First-principles data

| formula | symmetry | functional | modulus of elasticity in shear [GPa] | Young's modulus of elasticity [GPa] |
|---|---|---|---|---|
| intermetallic Y3Sn | P42/n, tetragonal | DFT-r2SCAN | 30 | 77 |
| ordered Hf0.25Ti0.75N | Cmmm, orthorhombic | DFT-PBEsol | 190 | 468 |
| CuGeAsS | Pca21, orthorhombic | r2SCAN+rVV10 | 39 | 102 |
| thiospinel CuCr2S4 | - | DFT-r2SCAN | 42 | 111 |
| CaCr4C4 | I4/m | DFT-r2SCAN | 99 | 253 |
| LiBa3Ti5Ta3O21 | Cmc21, orthorhombic | DFT-r2SCAN | 83 | 212 |
| Sc3IrAl3Ge2 | P-62m | DFT-r2SCAN | 85 | 204 |
| sodium magnesium tin sulfide Na2MgSn2S6 | C2/m, monoclinic | r2SCAN+rVV10 | 29 | 70 |
| Cu6CoO8Cl | Fm-3m, cubic | r2SCAN+U | 53 | 144 |
| Li4Co3Sn3Sb2O16 | Cm, monoclinic | r2SCAN+U+rVV10 | 69 | 176 |
| thallium scandium sulfide TlScS2 | P63/mmc, hexagonal | r2SCAN+rVV10 | 33 | 84 |
| lead scandium telluride PbSc2Te4 | C2/m, monoclinic | r2SCAN+rVV10 | 21 | 53 |
| barium phosphide BaP8 | P-1, triclinic | DFT-r2SCAN | 29 | 70 |
| strontium bismuth oxide Sr4BiO7 | P21, monoclinic | DFT-r2SCAN | 41 | 106 |
| CdI2-type GeI2 | P-3m1 | r2SCAN+rVV10 | 11 | 27 |
| Rb2SiAs2 | Ibam, orthorhombic | r2SCAN+rVV10 | 9 | 25 |
| infinite-layer BaCuO2 | - | r2SCAN+U | 63 | 159 |
| Al8SiO14 | Pmc21 | r2SCAN+rVV10 | 75 | 189 |
| intermetallic La2Cu2Sn | Cmmm, orthorhombic | DFT-r2SCAN | 23 | 61 |
| barium indium germanide BaIn2Ge2 | P-3m1, trigonal | r2SCAN+rVV10 | 28 | 70 |
| AgGaTe2 | I-42d | r2SCAN+rVV10 | 17 | 47 |
| calcium ruthenium oxide CaRuO4 | Pbcn, orthorhombic | DFT-r2SCAN | 22 | 61 |
| Nb3Mo2 | I4/mmm | r2SCAN+rVV10 | 67 | 182 |
| hafnium titanium oxide Hf2TiO6 | Pbcn, orthorhombic | r2SCAN+rVV10 | 63 | 164 |
| B2 MnZn | Pm-3m | DFT-r2SCAN | 37 | 99 |
| Ruddlesden–Popper Sr3Ti2O7 | I4/mmm | DFT-PBEsol | 90 | 226 |
| intermetallic CaMg4Zn2 | P42/mnm, tetragonal | DFT-r2SCAN | 21 | 53 |
| calcium beryllium phosphide CaBe2P2 | P-3m1, trigonal | DFT-r2SCAN | 66 | 156 |
| titanium niobium carbide TiNb2C3 | C2/m, monoclinic | DFT-PBEsol | 214 | 519 |
| nickel palladium silicide NiPdSi2 | P21/m, monoclinic | DFT-r2SCAN | 74 | 193 |
| Al2SnTe | I-42d | DFT-r2SCAN | 26 | 66 |
| lanthanum osmium oxide La4Os6O19 | I23, cubic | DFT-r2SCAN | 66 | 171 |